compound, system, method, remark, result
pristine Cu(111), "reaction [C2H3O2]* + Ru(PhEt)(Et-chd) → [C2H3O2]Ru(PhEt)* + Et-chd (Ru(PhEt)(Et-chd) = (1-ethyl-1,4-cyclohexadiene)(ethylbenzene)ruthenium) at a full inhibitor layer of acetic acid (bound by AcOH → C2H3O2* + ½ H2; 6.7 per nm²), less one molecule per cell,, in-plane cell area 1.48 nm²", r2SCAN+rVV10, not checked against measurements, reaction energy (from the separated reactants to the separated products) 1.60 eV
"TiN (100), bare", "reaction [C5H8N]* + Ru(EtCp)2 → EtCp* + [C5H8N]Ru(EtCp)* (Ru(EtCp)2 = bis(ethylcyclopentadienyl)ruthenium) at a full inhibitor layer of pentanenitrile (bound by BuCN → C5H8N* + ½ H2; 2.8 per nm²), less one molecule per cell,, in-plane cell area 1.78 nm²", optB88-vdW//r2SCAN+rVV10, not checked against measurements, reaction energy (from the separated reactants to the adsorbed products) -0.26 eV
"Si(100)-(2×1), with one OH and one H on each dimer, and every OH on the same side of the row", "reaction O-H* + HfCl4 → O-HfCl3* + HCl at a full inhibitor layer of (dimethylamino)trimethylsilane (bound by SiMe3(NMe2) + H* → SiC3H9* + C2H7N; 3.4 per nm²), less one molecule per cell,, 1.18 nm² cell", rev-vdW-DF2//r2SCAN+rVV10, not checked against measurements, reaction energy (from the separated reactants to the separated products) -0.39 eV
amorphous WO3 with 4.1 OH per nm² (a model of tungsten's native oxide), "reaction O-H* + Hf(NMe2)4 → O-Hf(NMe2)3* + HNMe2 (Hf(NMe2)4 = tetrakis(dimethylamido)hafnium) at a full inhibitor layer of butylphosphonic acid (bound by BuPO3H2 + OH* → PC4H10O3* + H2O; 1.4 per nm²), 1.46 nm² cell", optB88-vdW//r2SCAN+rVV10, "not checked against measurements; may be too low, as electrons probably enter the slab's coarsely sampled conduction band; one patch of a glass that a learned potential made", reaction energy (from the separated reactants to the adsorbed products) -2.54 eV; reaction energy (from the separated reactants to the separated products) -1.85 eV
amorphous HfO2 with 6.7 OH/nm², "reaction Si3H8 → SiH2(SiH3)* + SiH3*, in-plane cell area 1.19 nm²", rev-vdW-DF2//r2SCAN+rVV10, not checked against measurements; one patch of a glass that a learned potential made; other bonds change too, reaction energy (from the separated reactants to the adsorbed products) -0.34 eV
bare Mo(110), "reaction C6H13S* → C6H13* + S* at a full inhibitor layer of hexanethiol (bound by HexSH → C6H13S* + ½ H2; 5.9 per nm²), 1.54 nm² cell", r2SCAN+rVV10, this method missed its lab check on layers' densities and losses; the products may lie far above their lowest places, reaction energy (to the adsorbed products) 0.16 eV
pristine Rh(111), "reaction [C4H9S]* + MoO2Cl2 → Cl* + [C4H9S]MoO2Cl at a full inhibitor layer of butanethiol (bound by BuSH → C4H9S* + ½ H2; 7.0 per nm²), less one molecule per cell,, in-plane cell area 0.99 nm²", optB88-vdW//r2SCAN+rVV10, not checked against measurements; its electronic state is in doubt; r2SCAN+rVV10's magnetism here may be an artefact; the reference layer relaxed to a lower form, reaction energy (from the separated reactants to the adsorbed products) 0.96 eV
bare W-terminated WC(0001), "reaction MoCl5 → MoCl4* + Cl* at a full inhibitor layer of (dimethylamino)trimethylsilane (bound by SiMe3(NMe2) → SiC4H12N* + CH3*; 1.1 per nm²), in-plane cell area 0.88 nm²", optB88-vdW//r2SCAN+rVV10, not checked against measurements; other bonds change too, reaction energy (from the separated reactants to the adsorbed products) -4.54 eV